Simulation summary

Cd3Mg3S5Se [P3m1] | PBEsol (remark: without LO-TO splitting) | highest Γ-point phonon frequency 373 cm⁻¹
Br6MoNa2 [R-3], -4.5% uniaxial strain along [11-20] | SOGGA | density of states N(E) averaged over approximately E_F ± 0.2 eV 0.600 states/eV per atom | spin polarisation near the Fermi level 100 % | maximum atom-resolved spin moment 1.692 μB
Sr3BSbO3 [P63/mmc] | PBEsol | volume per atom 20.6 A^3/atom
Mg2PtZn3 [R-3m] | HSE06 | softest optical mode frequency at q = 0 (negative if unstable) 71.66 cm⁻¹
AlKSeTe [I212121] | DD-r²SCANH | computed direct gap E_g,dir 4.180 eV
BeCdHgS3 [P3m1] | PET-OMat-S (machine-learned potential) (remark: without LO-TO splitting) | highest Γ-point phonon frequency 594 cm⁻¹
HfRuTiSi2 [I-4m2], on the lattice of HfRuNiSi2 | MACE-MPA-0 (machine-learned potential) (remark: without LO-TO splitting) | highest Γ-point phonon frequency 640 cm⁻¹
Ge2HfMo2Zr [I4mm] | MACE-MPA-0 (machine-learned potential) | softest optical mode frequency at q = 0 (negative if unstable) 79.12 cm⁻¹